crystal; symmetry; case; theory; remark; result
wurtzite BeO; P63mc; interstitial Li; HSE06; further charges may be stable; "(+1/0) defect level above the top of the valence band 8.53 eV; (+1/0) defect level below the bottom of the conduction band 1.04 eV"
Bi2Te2O5(TeO3)2; P21/c; interstitial O; HSE06; further charges may be stable; "(0/-2) defect level above the top of the valence band 1.73 eV; (0/-2) defect level below the bottom of the conduction band 2.33 eV"
normal spinel Mg2TiO4; -; Mg interstitial; HSE06; further charges may be stable; "(+2/+1) defect level above the top of the valence band 3.47 eV; (+2/+1) defect level below the bottom of the conduction band 2.83 eV; (+1/0) defect level above the top of the valence band 5.31 eV; (+1/0) defect level below the bottom of the conduction band 0.99 eV"
orthorhombic Ca5Ga2As6; Pbam, No. 55; vacant As site, Wyckoff position 4h (0.02, 0.41, 0.5); DD-RSH-CAM; -; "(+1/0) defect level above the top of the valence band 0.48 eV; (+1/0) defect level below the bottom of the conduction band 0.28 eV; (0/-1) defect level above the top of the valence band 0.52 eV; (0/-1) defect level below the bottom of the conduction band 0.24 eV"